Calculations on the reaction P-O + H2 → P-H + H-O of one molecule with one P-O bond in B- and P-doped silica glass with B:P:Si = 3:2:14 (simulated as Si28B6P4O75) (after reaction at one typical site with bond length 1.57 Å, attacked P bound to 4 O, leaving O bound to 1 P and 1 Si with a bond angle of 128°) with r2SCAN+rVV10 (remark: the glass is a bond-switching model) yield a Bader atomic charge Q of the attacked phosphorus centre of 3.49 e, a Bader effective charge of the departing O atom of -1.45 e, a partial charge (Bader) on the attacking H of the molecule of -0.50 e and a Bader charge of the transferred hydrogen of 0.64 e. Calculations on the reaction P-O + HF → P-F + H-O of one molecule with one P-O bond in amorphous phosphosilicate with a 1:8 phosphorus-to-silicon atom ratio (represented by Si32P4O74) (at one 1.59 Å bond picked for a low product, with the attacked P bonded to 4 O, and the leaving O to 2 P at an angle of 132° to the bond, before the molecule comes) with r2SCAN+rVV10 (remark: the glass is a bond-switching model) yield a Bader atomic charge Q of the attacked phosphorus centre of 3.75 e and a Bader effective charge of the departing O atom of -1.55 e.